Simulation summary

When Ta substituting for Nb (site 1 of 3) in Nb5WC2N4 in Imm2 (1 in 10) is calculated with r2SCAN+rVV10, the density of states within about 0.4 eV of the Fermi level is 0.308 states/eV per atom.
We ran SevenNet-0 (machine-learned potential) on a neutral Au-on-Ge antisite (4-fold site) in tetragonal Ba2MgAu4Ge3 in P-4m2, no. 115 (relative to the pure elements, supercell of 30 atoms) and found that its defect formation energy is -0.17 eV.
We ran r²SCAN on FeIr3Ag2Rh10 in Pmm2 (far pair) and found that its shortest distance between the two Ag atoms is 6.092 Å.
We ran AM05 on a neutral Si-on-C antisite (next to 2 C) in orthorhombic carborundum (SiC) in Amm2, no. 38 (supercell of 48 atoms, under carbon-rich conditions) (remark: doubtful: it includes the strain energy of another functional's geometry) and found that its defect formation energy is -0.64 eV.